Within r2SCAN+rVV10, triclinic TaNb$_2$Se$_5$ (No. 1) is found to have a formation energy from the elements of -0.99 eV per atom.

Within HSE06+D3, monoclinic Be$_3$Te$_8$SeO$_{16}$F$_{12}$ (No. 6) is found to have a total magnetic moment per atom of 0.00 μB/atom.

rhombohedral HoOF (No. 166) was studied in r2SCAN+rVV10, where its mass density equals 8.76 g/cm^3 and its signed distance to the hull of all other phases (positive above) equals -34 meV atom⁻¹. Experimentally, HoOF (phase not stated) has a density of 8.4 g/cm³.

orthorhombic Mo$_2$Sb$_3$P$_2$ (No. 25) was studied in r2SCAN+rVV10, where its formation energy from the elements equals -0.30 eV per atom.

Within r²SCAN, LiMn2Al (F-43m) is found to have a total magnetic moment per atom of 0.03 μB/atom.

trigonal GaTi$_2$SiN$_5$ (No. 164) was studied in r²SCAN, where its formation energy from the elements equals -1.27 eV per atom.

Within r2SCAN+U+rVV10, orthorhombic MnRuO$_3$(SO$_4$) (No. 20) is found to have an average volume per atom of 12.3 Å³ per atom.

Within r²SCAN, NbCu2 (I4/mmm) is found to have an average volume per atom of 13.7 Å³ per atom.

Within r²SCAN, triclinic CaMgFeTe$_3$ (No. 1) is found to have a mass density of 4.73 g/cm^3, a signed distance to the hull of all other phases (positive above) of 80 meV atom⁻¹ and a cohesion energy of 3.50 eV per atom.

triclinic ScSi$_2$O$_6$ (No. 2) was studied in r²SCAN, where its mass density equals 3.01 g/cm^3, its signed distance to the hull of all other phases (positive above) equals 34 meV atom⁻¹ and its cohesion energy equals 6.46 eV per atom.

Within r²SCAN, orthorhombic BaMn$_2$N$_2$ (No. 71) is found to have a K$_0$ of 89 GPa.

hexagonal Mn$_5$FeGe$_3$ (No. 193) was studied in r²SCAN, where its formation energy from the elements equals -0.10 eV per atom.

tetragonal Ni$_4$Pd$_4$Cu (No. 139) (u: 7.0, double counting: fixed, bands: r2scan, kelvin: 600) was studied in r2SCAN+DMFT at 600 K with U = 7 eV and a fixed double counting, where its magnetic-ion contribution to the states at the poorer edge of the DMFT gap (0 if there is no gap or a wide band sets it) equals 0.00 %.

Within r²SCAN, hexagonal InZr$_2$TiN$_5$ (No. 194) is found to have a formation energy from the elements of -1.19 eV per atom.

Within r²SCAN, Y5C (I4/m) is found to have a mass density of 4.36 g/cm^3, a signed distance to the hull of all other phases (positive above) of 59 meV atom⁻¹, a cohesion energy of 4.85 eV per atom and a density of states at the Fermi level of 0.83 per eV per atom.

Within r2SCAN+DMFT at 600 K with a fixed double counting, cubic VCoRhSn (No. 216) (double counting: fixed, bands: r2scan, kelvin: 600) is found to have a magnetic-ion contribution to the states at the poorer edge of the DMFT gap (0 if there is no gap or a wide band sets it) of 0.00 %.

orthorhombic CoPtGa$_2$O$_6$ (No. 58) was studied in r2SCAN+U, where its average volume per atom equals 10.6 Å³ per atom.

Within G0W0@r2SCAN, orthorhombic K$_3$LiGe$_4$ (No. 62) (start: r²SCAN) is found to have a lowest direct r2SCAN+G0W0 bandgap of 2.14 eV and a lowest direct bandgap relative to the fundamental bandgap (one-shot GW from r2SCAN) of 0.00 eV.

orthorhombic V$_6$ZnSn (No. 25) was studied in r²SCAN, where its formation energy from the elements equals 0.03 eV per atom.

Within r²SCAN, rhombohedral MoCu$_6$ (No. 148) is found to have a mass density of 9.32 g/cm^3, a signed distance to the hull of all other phases (positive above) of 211 meV atom⁻¹, a cohesion energy of 3.93 eV per atom and a density of states at the Fermi level of 0.40 per eV per atom.

orthorhombic AcS$_2$ (No. 62) was studied in HSE, where its calculated minimum direct energy gap equals 2.30 eV.

orthorhombic Ru$_4$Si$_3$ (No. 62) was studied in r²SCAN, where its shear modulus equals 116 GPa and its Young's modulus equals 302 GPa.

ZnRuF7 (P-3) was studied in r2SCAN+rVV10, where its formation energy from the elements equals -2.19 eV per atom.

AuCAs (P-1) was studied in r2SCAN+rVV10, where its average volume per atom equals 16.2 Å³ per atom.